First-principles data

* amorphous InGaZnO4, Ga atom (bonded to 4 O at 1.81 to 1.91 Å), defect-free, quenched sample 3: LAK on r2SCAN geometries (remark: such values missed their lab check; a learned potential made the glass) ⁷¹Ga quadrupolar coupling constant C_Q 21.0 MHz
* a-InGaZnO (In:Ga:Zn = 2:2:1), Ga atom (bonded to 4 O at 1.81 to 1.88 Å), pristine structure from quench run 1: r2SCAN (remark: such values missed their lab check; a learned potential made the glass; the sign means little, as η is near 1) ⁷¹Ga quadrupolar coupling constant C_Q 9.0 MHz, quadrupolar asymmetry parameter η_Q 0.92
* amorphous Ga2O3, Ga atom (neighbours O at 1.86, 1.88 and 1.90 Å; H at 1.56 Å; nearest metal Ga at 2.90 Å; 1.56 Å from the defect) at an O vacancy holding two H (charge 0; as two H on metals; the missing O was bonded to 3 Ga; nearest metals Ga at 1.7 Å, Ga at 1.9 Å, Ga at 2.1 Å, Ga at 2.9 Å and Ga at 3.2 Å): r2SCAN (remark: such values missed their lab check; a learned potential made the glass) ⁷¹Ga quadrupolar coupling constant C_Q 29.8 MHz, quadrupolar asymmetry parameter η_Q 0.08